Task: estimate the HSE06 result for Ga2ScAlO6 in C2/m.
Answer: mean distance from the Ga site to its 5 nearest neighbours 1.983 Å